{"formula": "wurtzite Al0.67Sc0.33N(0001) film sandwiched between Ta-terminated TaN(111) electrodes under short-circuit conditions", "case": "8 cation planes thick, ordered alloy with zigzag chains of the rarer cation, rock-salt TaN strained to fit the film, abrupt single-domain model, polarized from bottom to top, with one N vacancy in the outermost layer at the bottom interface, one per 55 Å², neutral cell, planes counted from the interface that the polarization points away from", "xc": "r2SCAN+rVV10", "remark": "not checked against measurements; the electrode is strained by up to 5.4%; an electrode reconstructed", "DOS at the Fermi level in cation layer 7 [per eV per cation]": 0.0099, "DOS at the Fermi level in cation layer 8 [per eV per cation]": 0.035}
{"formula": "a shorted capacitor of wurtzite Al0.67Sc0.33N (0001) between Mo(110) electrodes", "case": "8 cation planes thick, ordered alloy with zigzag chains of the rarer cation, at -2% biaxial strain, bcc Mo strained to fit the film, abrupt single-domain model, planes counted from the interface that the polarization points away from", "xc": "r2SCAN+rVV10", "remark": "not checked against measurements; the electrode is strained by up to 6.3%", "DOS at the Fermi level in cation layer 7 [per eV per cation]": 0.0096, "DOS at the Fermi level in cation layer 8 [per eV per cation]": 0.048}
{"formula": "shorted capacitor of tetragonal (P4mm) BaTiO3 (001) between Ru(0001) electrodes", "case": "11 cation planes thick, ending in BaO, hcp Ru strained to fit the film, single domain, planes counted from the interface that the polarization points away from", "xc": "r2SCAN+rVV10", "remark": "not checked against measurements; an interface reacted", "DOS at the Fermi level in cation layer 7 [per eV per cation]": 2.7e-06, "DOS at the Fermi level in cation layer 8 [per eV per cation]": 0.00035, "DOS at the Fermi level in cation layer 9 [per eV per cation]": 0.00016, "DOS at the Fermi level in cation layer 10 [per eV per cation]": 0.0066, "DOS at the Fermi level in cation layer 11 [per eV per cation]": 0.020}
{"formula": "W(110)/wz-AlN(0001)/W(110) heterostructure under short-circuit conditions", "case": "8 cation planes thick, bcc W strained to fit the film, abrupt single-domain model, polarized from bottom to top, with one N vacancy in the layer of cation plane 2 from the bottom, one per 42 Å², neutral cell, planes counted from the interface that the polarization points away from", "xc": "r2SCAN+rVV10", "remark": "not checked against measurements", "DOS at the Fermi level in cation layer 7 [per eV per cation]": 0.0035, "DOS at the Fermi level in cation layer 8 [per eV per cation]": 0.019}
{"formula": "Ir(111)/wz-Al0.86Sc0.14N(0001)/Ir(111) heterostructure under short-circuit conditions", "case": "8 cation planes thick, ordered alloy with zigzag chains of the rarer cation, fcc Ir strained to fit the film, abrupt single-domain model, planes counted from the interface that the polarization points away from", "xc": "r2SCAN+rVV10", "remark": "not checked against measurements", "DOS at the Fermi level in cation layer 7 [per eV per cation]": 0.0075, "DOS at the Fermi level in cation layer 8 [per eV per cation]": 0.021}
{"formula": "short-circuited Mo(110)/Hf0.5Zr0.5O2(001)/Mo(110) capacitor with a polar Pca2_1 film", "case": "8 cation planes thick, ordered alloy, bcc Mo strained to fit the film, abrupt single-domain model, polarization counted from cubic fluorite, polarized from bottom to top, with one added O atom between cation planes 4 and 5 from the bottom, one per 79 Å², neutral cell, planes counted from the interface that the polarization points away from", "xc": "r2SCAN+rVV10", "remark": "not checked against measurements", "DOS at the Fermi level in cation layer 7 [per eV per cation]": 0.0084, "DOS at the Fermi level in cation layer 8 [per eV per cation]": 0.16}
{"formula": "short-circuited thin-film capacitor of (001)-oriented P4mm PbTiO3 contacted by the RuO2 planes of two SrRuO3(001) electrodes", "case": "17 cation planes thick, ending in PbO, cubic perovskite SrRuO3 strained to fit the film, abrupt single-domain model, with Ca in place of all the outermost cations at its top interface, polarized toward the top interface, planes counted from the interface that the polarization points away from", "xc": "r2SCAN+rVV10", "remark": "not checked against measurements", "DOS at the Fermi level in cation layer 7 [per eV per cation]": 9.1e-07, "DOS at the Fermi level in cation layer 8 [per eV per cation]": 8.9e-07, "DOS at the Fermi level in cation layer 9 [per eV per cation]": 8.4e-08, "DOS at the Fermi level in cation layer 10 [per eV per cation]": 2.2e-06, "DOS at the Fermi level in cation layer 11 [per eV per cation]": 6.7e-07, "DOS at the Fermi level in cation layer 12 [per eV per cation]": 4.3e-05}
{"formula": "a shorted capacitor of wurtzite Al0.75Y0.25N (0001) between Zr(0001) electrodes", "case": "8 cation planes thick, ordered alloy with zigzag chains of the rarer cation, hcp Zr strained to fit the film, single domain, planes counted from the interface that the polarization points away from", "xc": "r2SCAN+rVV10", "remark": "not checked against measurements; an interface reacted", "DOS at the Fermi level in cation layer 7 [per eV per cation]": 0.0061, "DOS at the Fermi level in cation layer 8 [per eV per cation]": 0.050}
{"formula": "ferroelectric o-phase (Pca21) Hf0.5Zr0.5O2 (001) layer between two grounded Ti-terminated TiN (111) contacts", "case": "8 cation planes thick, ordered alloy, rock-salt TiN strained to fit the film, single domain, polarization counted from cubic fluorite, with Si in place of all the outermost cations at its top interface, polarized toward the top interface, planes counted from the interface that the polarization points away from", "xc": "r2SCAN+rVV10", "remark": "not checked against measurements; an interface reacted", "DOS at the Fermi level in cation layer 7 [per eV per cation]": 0.041, "DOS at the Fermi level in cation layer 8 [per eV per cation]": 0.037}